DFT results

crystal; symmetry; functional; heat of formation [eV per atom]
SnPd4; I4/m, No. 87; r2SCAN; -0.4
CuCaSi2; Cmcm, No. 63; r2SCAN; -0.4
spinel MnLu2S4; -; r2SCAN; -2.0
Cu4CaAs3; P4/mmm, No. 123; r2SCAN; -0.4